crystal  case  theory  remark  log10 of the net rate per site in s⁻¹, ignoring competing reactions (150 °C)  log10 of the net rate per site in s⁻¹, ignoring competing reactions (250 °C)  log10 of the net rate per site in s⁻¹, ignoring competing reactions (350 °C)  log10 of the net rate per site in s⁻¹, ignoring competing reactions (450 °C)
amorphous Si₃N₄ with 4.3×10¹⁴ cm⁻² NH₂ and 4.3×10¹⁴ cm⁻² NH  reaction N-H* + HfCp(OMe)3 → N-Hf(C5H5)(OMe)2* + MeOH (HfCp(OMe)3 = (cyclopentadienyl)trimethoxohafnium), cell footprint 1.16 nm², gas pressure set to 10 Pa  transition-state theory on HSE06-D3(BJ)//r2SCAN+rVV10  r2SCAN+rVV10 missed its lab check on sticking probabilities; its edge-sharing tetrahedra may be unusually reactive; one patch of a glass that a learned potential made; the slab has a lower form  2.1  0.7  -0.3  -1.0
methylated a-SiO₂ (SiOCH model) with 2.8 Si-CH₃ and 1.4 OH per nm²  reaction PhSH → SPh* + H* (by S-H scission, opening one of the surface's Si-O bonds; PhSH = benzenethiol), cell footprint 1.45 nm², gas pressure set to 10 Pa  transition-state theory on rev-vdW-DF2//r2SCAN+rVV10  this method missed its lab check on sticking probabilities; one patch of a glass that a learned potential made; the saddle may be that of another motion; the slab may have a lower form; with estimated vibrations  -18.4  -15.1  -12.9  -11.2